a Si dangling bond (backed by three Si) near the interface of SiO2 on Si0.75Ge0.25(001) strained to Si, 0.8 Å into the Si0.75Ge0.25 from interface 2, total charge +1, reaction: Si-H → bare Si + H in a nearby bond by HISS (remark: one path at one site in one model; the same calculation in HSE06 missed its lab check) => energy of the transition state relative to the neutral passivated site alone and a hole at the valence edge of Si0.75Ge0.25 2.55 eV
near-interface Si dangling-bond defect (two Ge neighbors, one Si neighbor) in HfO2/SiO2/strained Si0.75Ge0.25(001) (lattice-matched in plane to Si), 0.6 Å into the Si0.75Ge0.25 from interface 4, the lower (001) face of Si0.75Ge0.25 against SiO2, total charge +1, reaction: Si-H → bare Si + H in a nearby bond by r²SCAN (remark: one path at one site in one model; the same calculation in HSE06 missed its lab check) => energy of the transition state relative to the neutral passivated site alone and a hole at the valence edge of Si0.75Ge0.25 2.72 eV, energy of the final state relative to the neutral passivated site alone and a hole at the valence edge of Si0.75Ge0.25 1.99 eV